Calculated properties

With r2SCAN molecular dynamics, we obtain for the recoil ejection of F from the surface of Si(100)(2×1) with OH–Si–Si–H dimers all oriented the same way in the row, after F replaces 1.7 OH/nm² (F coordinated to 1 Si of the surface and sitting 0.66 Å below the top atom, one run after a 6.878 eV kick straight out along the normal, lateral cell area 1.18 nm², 0 K) a peak restoring force on F of 3.84 eV/Å, a height gained by the fluorine atom at the force maximum of 0.45 angstrom, an angle between the flight direction and the surface normal as the F comes clear of 20 deg, a lateral kinetic energy of the F atom as it clears the surface of 0.13 eV, a total kinetic energy of the slab atoms at the moment the F comes clear of 0.31 eV and a largest substrate-atom displacement u_max at the instant the emitted F gets clear of 0.62 angstrom.